DFT results

- dissociative electron ionisation of an isolated CF2Br2 molecule into CF2Br⁺, atomic bromine and 2 outgoing electrons: B2GP-PLYP-D3(BJ)//ωB97X-D3(BJ) (remark: this method's mean absolute error is over its lab check's limit) thermochemical onset at 0 K 11.00 eV
- gas-phase DEA reaction MoI4 + e⁻ → MoI3 + I⁻: B2GP-PLYP-D3(BJ)//ωB97X-D3(BJ) (remark: not checked against measurements) thermochemical onset at 0 K -0.26 eV
- formation of the Si2H5⁺/Cl⁻ ion pair in electron collisions with free Si2H5Cl molecules, parent molecule: chlorodisilane: PBE0-D3(BJ)//ωB97X-D3(BJ) (remark: not checked against measurements) thermochemical onset at 0 K 8.64 eV
- gas-phase dissociative electron attachment e⁻ + MoO2Cl(OMe) → MoOCl(OMe)⁻ + O: r2SCAN-D4//ωB97X-D3(BJ) (remark: not checked against measurements) thermochemical onset at 0 K 5.30 eV
- the gas-phase dissociative ionization e⁻ + AuMe(NH3) → Au(NH3) + CH3⁺ + 2 e⁻: ωB97M-V//ωB97X-D3(BJ) (remark: not checked against measurements) thermochemical onset at 0 K 13.05 eV
- the gas-phase ion-pair formation e⁻ + InMe2(OSiH3) → InMe(OSiH3)⁺ + CH3⁻ + e⁻: CCSD(T)//ωB97X-D3(BJ) (remark: not checked against measurements) thermochemical onset at 0 K 9.37 eV
- gas-phase dissociative ionization e⁻ + NiCp(OH) → NiCp⁺ + OH + 2 e⁻: PBE0-D3(BJ)//ωB97X-D3(BJ) (remark: not checked against measurements) thermochemical onset at 0 K 10.78 eV
- gas-phase dissociative ionization e⁻ + NEtMe → MeN=CH2⁺ + CH3 + 2 e⁻, parent molecule: ethylmethylaminyl radical: B2GP-PLYP-D3(BJ)//ωB97X-D3(BJ) (remark: not checked against measurements) thermochemical onset at 0 K 9.94 eV
- gas-phase dissociative electron attachment e⁻ + GeMeF → GeF⁻ + CH3: ωB97M-V//ωB97X-D3(BJ) (remark: not checked against measurements) thermochemical onset at 0 K 1.88 eV
- the gas-phase ion-pair formation e⁻ + Al(SiMe3)Cl2 → Al(SiMe3)Cl⁺ (rearranged) + Cl⁻ + e⁻: ωB97M-V//ωB97X-D3(BJ) (remark: not checked against measurements; unsure, as CCSD(T) disagrees) thermochemical onset at 0 K 7.12 eV
- gas-phase dissociative electron attachment e⁻ + InCl2(OMe) → InCl(OMe)⁻ + Cl: ωB97M-V//ωB97X-D3(BJ) (remark: not checked against measurements) thermochemical onset at 0 K 0.75 eV
- gas-phase dissociative electron attachment e⁻ + GeMe3(OiPr) → GeMe2(OiPr)⁻ + CH3: r2SCAN-D4//ωB97X-D3(BJ) (remark: not checked against measurements) thermochemical onset at 0 K 1.62 eV